compound & symmetry & system & method & remark & formation energy E$_f$ [eV] \\
\hline
MgLa2Sn9 & P4/mmm & neutral Mg-on-La antisite, 24-atom cell, from the pure elements & LDA & doubtful: it includes the strain energy of another functional's geometry & 2.48 \\